First-principles data

C interstitial defect in the vicinity of the nitrided SiO2/4H-SiC{0001} polar-face interface, 0.6 Å into the amorphous SiO2 from interface 2, the C face, (000-1), of 4H-SiC against nitrided SiO2, bonded to 1 N + 1 O + 1 Si at charge +2, bonded to 1 N + 1 O + 2 Si at charge -2 by TASK (remark: one site in one model; one charge is only metastable; its depth differs with its charge; the same calculation in HSE06 missed its lab check) → transition level above valence band of 4H-SiC (+2/+1) -0.03 eV